Computed values

compound; system; method; remark; initial-state Hf 4f binding-energy shift (relative to the mean line inside the amorphous HfO2) [eV]
Si0.5Ge0.5(001) channel strained to Si with HfO2/SiO2 as gate dielectric; model's only Hf atom bonded to eight O in the amorphous HfO2 in a stack; PBEsol on HSE06 geometries; "atoms' shifts narrowly missed their lab check; one small model of the interface; the alloy is an ordered stand-in; the frozen core made Hf's shifts 21% too large in test molecules"; 0.33